Simulation summary

HfN (Fm-3m), O trapped at a vacancy of N | RPBE on rescaled r2SCAN geometries (remark: not checked against measurements) | log₁₀(N_vac/N_host) for a trapped O fraction of 0.5 at T = 100 °C -44.9 | log₁₀(N_vac/N_host) for a trapped O fraction of 0.5 at T = 400 °C -25.2 | log₁₀(N_vac/N_host) for a trapped O fraction of 0.5 at T = 800 °C -16.2
Hf (P63/mmc), vacancy-trapped oxygen | r2SCAN+rVV10 on rescaled r2SCAN geometries (remark: not checked against measurements; a site further from the vacancy may bind it more) | log₁₀(N_vac/N_host) for a trapped O fraction of 0.5 at T = 100 °C -1.6 | log₁₀(N_vac/N_host) for a trapped O fraction of 0.5 at T = 400 °C -1.3 | log₁₀(N_vac/N_host) for a trapped O fraction of 0.5 at T = 800 °C -1.1
Pd2Si (P-62m), V_Pd–O complex, the lowest of the inequivalent Pd sites | DFT (r2SCAN) (remark: not checked against measurements; the whole cell distorts, so it may depend much on the cell's size) | log₁₀(N_vac/N_host) for a trapped O fraction of 0.5 at T = 100 °C -15.1 | log₁₀(N_vac/N_host) for a trapped O fraction of 0.5 at T = 400 °C -8.3 | log₁₀(N_vac/N_host) for a trapped O fraction of 0.5 at T = 800 °C -5.1
Mo3Si (Pm-3n), O trapped at a vacancy of Si | RPBE on rescaled r2SCAN geometries (remark: not checked against measurements) | log₁₀(N_vac/N_host) for a trapped O fraction of 0.5 at T = 100 °C -30.4 | log₁₀(N_vac/N_host) for a trapped O fraction of 0.5 at T = 400 °C -17.2 | log₁₀(N_vac/N_host) for a trapped O fraction of 0.5 at T = 800 °C -11.0
TiN (Fm-3m), V_N–O complex | r2SCAN+rVV10 on rescaled r2SCAN geometries (remark: not checked against measurements) | log₁₀(N_vac/N_host) for a trapped O fraction of 0.5 at T = 100 °C -92.3 | log₁₀(N_vac/N_host) for a trapped O fraction of 0.5 at T = 400 °C -51.5 | log₁₀(N_vac/N_host) for a trapped O fraction of 0.5 at T = 800 °C -32.6
CoSi (P213), V_Si–O complex | RPBE on rescaled r2SCAN geometries (remark: not checked against measurements) | log₁₀(N_vac/N_host) for a trapped O fraction of 0.5 at T = 100 °C -26.5 | log₁₀(N_vac/N_host) for a trapped O fraction of 0.5 at T = 400 °C -14.9 | log₁₀(N_vac/N_host) for a trapped O fraction of 0.5 at T = 800 °C -9.6
IrAl (Pm-3m), O trapped at a vacancy of Ir | r2SCAN+rVV10 on rescaled r2SCAN geometries (remark: not checked against measurements; the real crystal is probably full of vacancies, unlike this ideal one) | log₁₀(N_vac/N_host) for a trapped O fraction of 0.5 at T = 100 °C -39.2 | log₁₀(N_vac/N_host) for a trapped O fraction of 0.5 at T = 400 °C -21.9 | log₁₀(N_vac/N_host) for a trapped O fraction of 0.5 at T = 800 °C -13.9
Al3Ru2 (I4/mmm), V_Al–O complex, the lowest of the inequivalent Al sites | r2SCAN+rVV10 on rescaled r2SCAN geometries (remark: not checked against measurements) | log₁₀(N_vac/N_host) for a trapped O fraction of 0.5 at T = 100 °C -17.3 | log₁₀(N_vac/N_host) for a trapped O fraction of 0.5 at T = 400 °C -9.8 | log₁₀(N_vac/N_host) for a trapped O fraction of 0.5 at T = 800 °C -6.4
TiB2 (P6/mmm), V_Ti–O complex | r2SCAN+rVV10 on rescaled r2SCAN geometries (remark: not checked against measurements) | log₁₀(N_vac/N_host) for a trapped O fraction of 0.5 at T = 100 °C -28.5 | log₁₀(N_vac/N_host) for a trapped O fraction of 0.5 at T = 400 °C -16.3 | log₁₀(N_vac/N_host) for a trapped O fraction of 0.5 at T = 800 °C -10.7
Ni2Si (Pnma), V_Ni–O complex, the lowest of the inequivalent Ni sites | DFT (r2SCAN) (remark: not checked against measurements; includes the vacancy's move to another kind of site) | log₁₀(N_vac/N_host) for a trapped O fraction of 0.5 at T = 100 °C -15.8 | log₁₀(N_vac/N_host) for a trapped O fraction of 0.5 at T = 400 °C -9.1 | log₁₀(N_vac/N_host) for a trapped O fraction of 0.5 at T = 800 °C -6.0
TaN (P-62m), V_N–O complex | RPBE on rescaled r2SCAN geometries (remark: not checked against measurements) | log₁₀(N_vac/N_host) for a trapped O fraction of 0.5 at T = 100 °C -24.8 | log₁₀(N_vac/N_host) for a trapped O fraction of 0.5 at T = 400 °C -14.0 | log₁₀(N_vac/N_host) for a trapped O fraction of 0.5 at T = 800 °C -9.0
Al2Cu (I4/mcm), V_Cu–O complex | r2SCAN+rVV10 on rescaled r2SCAN geometries (remark: not checked against measurements) | log₁₀(N_vac/N_host) for a trapped O fraction of 0.5 at T = 100 °C -2.8 | log₁₀(N_vac/N_host) for a trapped O fraction of 0.5 at T = 400 °C -2.0 | log₁₀(N_vac/N_host) for a trapped O fraction of 0.5 at T = 800 °C -1.7